Computed values

Hf$_5$ZrC$_6$ [C2/m], in the unit cell of ZrTa$_5$C$_6$ by PW91 → density of states N(E) averaged over approximately E$_F$ ± 0.4 eV 0.140 states/eV per atom
HfTiSi3Ge [Cm] by LDA → density of states N(E) averaged over approximately E$_F$ ± 0.4 eV 0.320 states/eV per atom
WMoAl10 [P312], +0.75% uniaxial strain along [1-100] by optB88-vdW → density of states N(E) averaged over approximately E$_F$ ± 0.4 eV 0.181 states/eV per atom
WCoP [Pnma], +3% isotropic strain within the (001) plane by GGA-PBE → density of states N(E) averaged over approximately E$_F$ ± 0.4 eV 0.613 states/eV per atom, strain energy 28.22 meV atom⁻¹, direction-averaged in-plane stress σ$_{ip}$ (positive for tension) 11.97 GPa
W4S3Te5 [Pm], -1% uniaxial strain along [010] by vdW-DF-cx → density of states N(E) averaged over approximately E$_F$ ± 0.4 eV 0.282 states/eV per atom
SnRuSr$_2$O$_6$ [P4/mcc] by LDA → density of states N(E) averaged over approximately E$_F$ ± 0.4 eV 0.463 states/eV per atom, spin polarisation near the Fermi level -16.07 %, highest spin moment of any atom 0.454 μB
NbNiSi2 [Pmm2] by GGA-PBE → density of states N(E) averaged over approximately E$_F$ ± 0.4 eV 0.446 states/eV per atom
ReMoW$_2$S$_8$ [P$\bar{6}$m2], -1% isotropic strain within the (0001) plane by GFN1-xTB (tight binding) → density of states N(E) averaged over approximately E$_F$ ± 0.4 eV 0.307 states/eV per atom
Ta$_2$W$_2$S$_3$Se$_5$ [P3m1], in the unit cell of W$_2$Ti$_2$S$_3$Se$_5$ by r2SCAN+rVV10 → density of states N(E) averaged over approximately E$_F$ ± 0.4 eV 0.332 states/eV per atom
ZrHf$_7$N$_8$ [P$\bar{6}$m2], +1% isotropic strain within the (10$\bar{1}$0) plane by GGA-PBEsol → density of states N(E) averaged over approximately E$_F$ ± 0.4 eV 0.249 states/eV per atom, strain energy 4.245 meV atom⁻¹, direction-averaged in-plane stress σ$_{ip}$ (positive for tension) 5.991 GPa
RhCa$_2$O$_4$ [Cmce] by r²SCAN → density of states N(E) averaged over approximately E$_F$ ± 0.4 eV 0.380 states/eV per atom, spin polarisation near the Fermi level -60.28 %, highest spin moment of any atom 0.621 μB
PdFe$_2$MnB$_2$ [Cmm2], biaxially strained by +3% in the (100) plane, cell otherwise fixed by GGA-PBEsol → density of states N(E) averaged over approximately E$_F$ ± 0.4 eV 0.783 states/eV per atom, spin polarisation near the Fermi level -6.60 %, highest spin moment of any atom 2.261 μB, direction-averaged in-plane stress σ$_{ip}$ (positive for tension) 15.49 GPa
RuPtAgAl [P42/mmc] by GGA-PBEsol → density of states N(E) averaged over approximately E$_F$ ± 0.4 eV 0.959 states/eV per atom, energy per atom referenced to the F$\bar{4}$3m atomic arrangement 6.794 meV atom⁻¹
TaSi$_5$C$_3$Ge$_3$ [P3m1] by GGA-PBEsol → density of states N(E) averaged over approximately E$_F$ ± 0.4 eV 0.316 states/eV per atom
Sn$_2$CuAu [P3m1] by r2SCAN+D3(BJ) → density of states N(E) averaged over approximately E$_F$ ± 0.4 eV 0.315 states/eV per atom
Mo$_4$HfZrN$_6$ [P$\bar{3}$m1], under uniaxial strain of -3% in the [0001] direction by GGA-PBE → density of states N(E) averaged over approximately E$_F$ ± 0.4 eV 0.354 states/eV per atom
CrMoW$_2$C$_4$ [Pmm2], Pmm2 configuration, 67% heteroatomic pairs by GGA-PBEsol → density of states N(E) averaged over approximately E$_F$ ± 0.4 eV 0.238 states/eV per atom, relative energy taking the Pmm2 atomic ordering with 44% unlike-species pairs as zero -7.031 meV atom⁻¹
Sn$_2$Cu$_5$Ag [Pm], biaxially strained by +3% in the (100) plane, cell otherwise fixed by GGA-PBEsol → density of states N(E) averaged over approximately E$_F$ ± 0.4 eV 0.270 states/eV per atom, strain energy 19.54 meV atom⁻¹, direction-averaged in-plane stress σ$_{ip}$ (positive for tension) 6.875 GPa
Ni$_4$CoSi$_{10}$ [I4/m], -1% isotropic strain within the (001) plane by GGA-PBEsol → density of states N(E) averaged over approximately E$_F$ ± 0.4 eV 0.222 states/eV per atom, direction-averaged in-plane stress σ$_{ip}$ (positive for tension) -2.339 GPa
SnGe2Sb2Se6 [R3m] by MS2 (remark: doubtful: the average over energy may be far from the value at the Fermi level itself, and can even change the other way) → density of states N(E) averaged over approximately E$_F$ ± 0.4 eV 0.174 states/eV per atom
ZnCuO$_2$ [F$\bar{4}$3m] by r²SCAN → density of states N(E) averaged over approximately E$_F$ ± 0.4 eV 0.679 states/eV per atom
VNbTi$_2$S$_8$ [Pmmm], under +3% shear between [010] and [100] by SCAN → density of states N(E) averaged over approximately E$_F$ ± 0.4 eV 0.368 states/eV per atom, spin polarisation near the Fermi level 50.41 %, highest spin moment of any atom 1.424 μB
Ga2PCl [P3m1] by rev-vdW-DF2 → density of states N(E) averaged over approximately E$_F$ ± 0.4 eV 0.158 states/eV per atom
AlPtMo$_6$ [P$\bar{4}$m2], under uniaxial strain of -3% in the [100] direction by GGA-PBEsol → density of states N(E) averaged over approximately E$_F$ ± 0.4 eV 0.723 states/eV per atom, strain energy 19.64 meV atom⁻¹, uniaxial stress σ (positive in tension) -14.10 GPa